| Formula | Symmetry | System | Method | WF [eV] |
|---|---|---|---|---|
| Fe3Ni | Cmmm | (010) surface | r²SCAN | 4.71 |
| (010) NiZn3 surface | Cm | spin-unpolarized | r²SCAN | 4.68 |
| (0001) KSc3O4 surface | R-3m | - | GGA-PBEsol | 2.78 |
| (211) ZrZn2Al surface | P4/mmm | - | GGA-PBEsol | 3.86 |
| (010) HfPd4PtAu4 surface | Cmmm | - | r²SCAN | 5.24 |
| (01-11) Pt2Ga3 surface | P-3m1 | - | r²SCAN | 4.54 |
| (10-10) tantalum hemicarbide surface | P6_3mc | - | r²SCAN | 4.34 |
| (010) Ni5N surface | Cmmm | - | r²SCAN | 5.00 |
| (110) TiMo2P surface | I-42m | - | r²SCAN | 3.73 |
| (001) NaNi2Ge2 surface | I4/mmm | spin-unpolarized | r²SCAN | 2.49 |
| (10-12) Zr3Ta2Zn3C surface | P6_3/mcm | - | GGA-PBEsol | 4.05 |
| (0001) Hf4Tl2GaN2 surface | P-6m2 | - | r²SCAN | 4.35 |
| (112) Ni2GaSi3 surface | P-4m2 | spin-unpolarized | r²SCAN | 4.94 |
| (013) RhIr3Si2 surface | P2_1/m | - | r²SCAN | 5.11 |
| Sr3Mg3Al8 | Immm | (012) surface | r²SCAN | 3.35 |
| Ti4ON | P-3m1 | (0001) surface | r²SCAN | 4.37 |